Calculated properties

With HSE06 ΔSCF on r2SCAN+rVV10 geometries, we obtain for a C atom (in a molecule with no bond to the surface; bonded to 3 H and N; C-N 1.45 Å; one of 7 alike) of intact adsorbed Sn(NMe2)4 on α-cristobalite SiO2(101) with OSiMe3 and OH coverages of 2.4 and 2.4 nm⁻² (surface coverage 0.61 nm⁻²) (remark: its lab check passed, but had no case like this; one of several forms of this termination; at best metastable, as a reacted form is lower) a C 1s core-level binding energy (CLBE, from the surface's pre-adsorption vacuum level, aligned to one measured peak) of 290.49 eV.
With r2SCAN ΔSCF on r2SCAN+rVV10 geometries, we obtain for a C atom (bonded to 2 H and C, and to Hf of the surface) of intact adsorbed C2H4 on clean (001) face of HfO2 in the monoclinic phase (surface coverage 0.95 nm⁻²) (remark: its lab check passed, but had no case like this; the surface is metastable, as it has a lower form; a bond of the surface opens) a C 1s core-level binding energy (CLBE, from the surface's pre-adsorption vacuum level, aligned to one measured peak) of 288.71 eV.
Calculations on a C atom (bonded to 3 H and O; one of 4 alike) of intact adsorbed Ti(OMe)4 on pristine α-Al2O3(0001) (surface coverage 0.73 nm⁻²) with PBEsol ΔSCF on r2SCAN+rVV10 geometries (remark: its lab check passed, but had no case like this) yield a C 1s core-level binding energy (CLBE, from the surface's pre-adsorption vacuum level, aligned to one measured peak) of 291.66 eV.